A neutral vacancy on the Zn sublattice in Ag2 In2 S5 Zn1 [Cm] (Zn-rich limit) was studied in r2SCAN, where its formation energy E_f equals 2.77 eV.

A neutral vacancy on the O sublattice in Hf1 O1 Zr1 [P21/c] (O-rich limit) was studied in r2SCAN, where its formation energy E_f equals 5.66 eV.

Within r²SCAN+rVV10, a neutral Se vacancy in Rb2GeSe3 [C2/m] (Se-rich) is found to have a formation energy E_f of 1.47 eV.

Within r2SCAN, a neutral vacancy on the Mo sublattice in Mo4 O15 Y2 [P21/c] (Mo-rich limit) is found to have a formation energy E_f of 11.08 eV.

Within r2SCAN, a neutral vacancy on the N sublattice in Hf5 N6 Ti1 [C2/m] (N-rich limit) is found to have a formation energy E_f of 3.45 eV.

Within r2SCAN, a neutral N vacancy in Hf2GeN [P63/mmc] (N-rich) is found to have a formation energy E_f of 3.72 eV.

Within r²SCAN+rVV10, a neutral vacancy on the Te sublattice in Mn1 Na6 Te4 [P63mc] (Te-rich limit) is found to have a formation energy E_f of 3.89 eV.

A neutral O vacancy in Sr2Mg(BO3)2 [C2/m] (O-rich) was studied in r2SCAN, where its formation energy E_f equals 6.75 eV.

Within r²SCAN+rVV10, a neutral vacancy on the Te sublattice in ordered CuIn0.5Al0.5Te2 [I-4] (Te-rich limit) is found to have a formation energy E_f of 2.64 eV.

A neutral vacancy on the In sublattice in In1 Sb1 Se1 [Pbam] (In-rich limit) was studied in r²SCAN+rVV10, where its formation energy E_f equals 2.11 eV.

Within r2SCAN, a neutral vacancy on the Se sublattice in Bi8 K2 Se13 [C2/m] (Se-rich limit) is found to have a formation energy E_f of 1.61 eV.

Within r²SCAN+rVV10, a neutral vacancy on the Se sublattice in In1 Sb1 Se3 [Pnma] (Se-rich limit) is found to have a formation energy E_f of 1.79 eV.

A neutral vacancy on the Y sublattice in Co2 Ga1 Y6 [Immm] (Y-rich limit) was studied in r2SCAN, where its formation energy E_f equals 1.83 eV.

Within r2SCAN, a neutral vacancy on the Ge sublattice in F6 Ge1 Ni1 [R-3] (Ge-rich limit) is found to have a formation energy E_f of 13.66 eV.

Within r2SCAN, a neutral vacancy on the Cu sublattice in Cu1 Pd1 Sr1 [Imma] (Cu-rich limit) is found to have a formation energy E_f of 0.87 eV.

Within r²SCAN+U, a neutral vacancy on the Ni sublattice in Ba1 Ni1 O6 Te1 [P312] (Ni-rich limit) is found to have a formation energy E_f of 6.22 eV.